DFT results

DFT (PBEsol) run on TiSn3S4Se4 [C2/m], +3% biaxial strain in the (010) plane, other dimensions held finished: density of states N(E) averaged over approximately E_F ± 0.4 eV = 0.325 states/eV per atom, E(ε) − E(0) = 10.65 meV atom⁻¹, direction-averaged in-plane stress σ_ip (positive for tension) = 2.315 GPa
DFT (PBEsol) run on Al4Zr3C6 [R-3m] finished: density of states N(E) averaged over approximately E_F ± 0.4 eV = 0.156 states/eV per atom
DFT (PBEsol) run on KEuPd5Cu5 [Cmm2] (remark: doubtful) finished: density of states N(E) averaged over approximately E_F ± 0.4 eV = 0.741 states/eV per atom, spin polarization P close to the Fermi level = 55.24 %
DFT-LDA run on Ag2V3S6Te [P-62m] finished: density of states N(E) averaged over approximately E_F ± 0.4 eV = 0.426 states/eV per atom
DFT (PBE) run on monoclinic CoNi₃Si₂ [P2₁/m, monoclinic], +1.2% equibiaxial strain in (001) finished: density of states N(E) averaged over approximately E_F ± 0.4 eV = 0.522 states/eV per atom
DFT (PBE) run on ReMoO6 [P4/nmm], -3% biaxial strain in the (001) plane (remark: doubtful) finished: density of states N(E) averaged over approximately E_F ± 0.4 eV = 0.205 states/eV per atom, E(ε) − E(0) = 35.84 meV atom⁻¹
rev-vdW-DF2 run on W2Ti2SeTe7 [P3m1] finished: density of states N(E) averaged over approximately E_F ± 0.4 eV = 0.461 states/eV per atom
LDA (VWN) run on tetragonal Fe₈Co₇Ni [P4/mmm, tetragonal], pressure: 6 GPa finished: density of states N(E) averaged over approximately E_F ± 0.4 eV = 0.949 states/eV per atom, spin polarization P close to the Fermi level = -57.34 %, max. atomic spin moment m_s = 2.709 μB
DFT-LDA run on hexagonal CrVAs₂Cl₂ [P6̄m2, hexagonal], uniaxial strain ε = -1% along [112̄0] (remark: doubtful) finished: density of states N(E) averaged over approximately E_F ± 0.4 eV = 0.643 states/eV per atom
PBE+D3 run on B6N5Sb [Cm] finished: density of states N(E) averaged over approximately E_F ± 0.4 eV = 0.074 states/eV per atom
DFT (PBEsol) run on monoclinic Sc₇Cl₁₀ [C2/m, monoclinic] finished: density of states N(E) averaged over approximately E_F ± 0.4 eV = 0.571 states/eV per atom
DFT (PBE) run on Cu6SbAsS8 [Pm], +1.2% biaxial strain in the (100) plane finished: density of states N(E) averaged over approximately E_F ± 0.4 eV = 0.333 states/eV per atom, E(ε) − E(0) = 2.198 meV atom⁻¹, direction-averaged in-plane stress σ_ip (positive for tension) = 1.591 GPa
PW91 run on hexagonal Hf₄AlN₃ [P6₃/mmc, hexagonal] finished: density of states N(E) averaged over approximately E_F ± 0.4 eV = 0.240 states/eV per atom
rSCAN run on monoclinic WAl₄ [Cm, monoclinic] finished: density of states N(E) averaged over approximately E_F ± 0.4 eV = 0.257 states/eV per atom
DFT (PBEsol) run on monoclinic Hf₅Zr₂C₇ [C2/m, monoclinic], -1% equibiaxial strain in (100) finished: density of states N(E) averaged over approximately E_F ± 0.4 eV = 0.149 states/eV per atom, E(ε) − E(0) = 4.270 meV atom⁻¹, direction-averaged in-plane stress σ_ip (positive for tension) = -5.584 GPa
DFT (PBE) run on monoclinic NbW₃S₄Se₄ [Pm, monoclinic], +1.5% strain along [010], no Poisson relaxation finished: density of states N(E) averaged over approximately E_F ± 0.4 eV = 0.239 states/eV per atom
r2SCAN meta-GGA run on orthorhombic HfZr₃S₈ [Pmmm, orthorhombic] finished: density of states N(E) averaged over approximately E_F ± 0.4 eV = 0.118 states/eV per atom
r2SCAN+D3(BJ) run on trigonal Al₂NP [P3m1, trigonal] finished: density of states N(E) averaged over approximately E_F ± 0.4 eV = 0.136 states/eV per atom
DFT-LDA run on orthorhombic Nb₂WVO₈ [Cmm2, orthorhombic], -1.5% equibiaxial strain in (001) finished: density of states N(E) averaged over approximately E_F ± 0.4 eV = 0.437 states/eV per atom, spin polarization P close to the Fermi level = 17.63 %, max. atomic spin moment m_s = 1.591 μB
r2SCAN meta-GGA run on trigonal TiTaWCo₉ [P3m1, trigonal], +2.4% strain along [0001], no Poisson relaxation finished: density of states N(E) averaged over approximately E_F ± 0.4 eV = 0.864 states/eV per atom, stress along the uniaxial loading direction (positive for tension) = 11.64 GPa
PBE+D3(BJ) run on trigonal Ta₂W₂Se₅Te₃ [P3m1, trigonal], ε_biax = -2.25% in the (0001) plane, all other strains zero (remark: doubtful: the average over energy may be far from the value at the Fermi level itself, and can even change the other way) finished: density of states N(E) averaged over approximately E_F ± 0.4 eV = 0.445 states/eV per atom
DFT (PBE) run on CsNaCd8Bi6 [Pmmm], +0.75% biaxial strain in the (001) plane finished: density of states N(E) averaged over approximately E_F ± 0.4 eV = 0.288 states/eV per atom, direction-averaged in-plane stress σ_ip (positive for tension) = 0.116 GPa
PBE+D3(BJ) run on trigonal CuGaO₂ [P3m1, trigonal] finished: density of states N(E) averaged over approximately E_F ± 0.4 eV = 0.385 states/eV per atom, spin polarization P close to the Fermi level = -20.53 %, max. atomic spin moment m_s = 0.283 μB
DFT (PBEsol) run on monoclinic ZrTiSiGe [Pm, monoclinic], uniaxial strain ε = -0.8% along [010] finished: density of states N(E) averaged over approximately E_F ± 0.4 eV = 0.407 states/eV per atom, E(ε) − E(0) = 0.607 meV atom⁻¹, stress along the uniaxial loading direction (positive for tension) = -1.425 GPa